We ran r²SCAN on BaB2Se4 (No. 97) and found that its calculated least direct gap is 2.28 eV.
When W2Sr3O9 (No. 167) is calculated with HSE, the calculated least direct gap is 5.02 eV and the calculated band gap with spin-orbit coupling is 4.90 eV.
When TiLi2O3 (No. 59) is calculated with HSE, the calculated least direct gap is 4.53 eV, the density is 3.54 g/cm³ and the energy above competing phases is 20 meV/atom. Measurements on TiLi2O3 (C2/c) find a density of 3.42 g/cm³.
We ran HSE on BiBa2I (No. 166) and found that its calculated least direct gap is 1.47 eV.
We ran HSE on SnHfBa2O6 (No. 225) and found that its calculated least direct gap is 5.83 eV.
When Li3AgS2 (Ibam) is calculated with HSE, the calculated least direct gap is 3.19 eV, the density is 3.09 g/cm³ and the energy above competing phases is 10 meV/atom.
We ran HSE on YHS (No. 187) and found that its calculated least direct gap is 3.05 eV, its density is 4.49 g/cm³ and its energy above competing phases is -78 meV/atom.
When CaCO3 (No. 2) is calculated with HSE, the calculated least direct gap is 7.04 eV.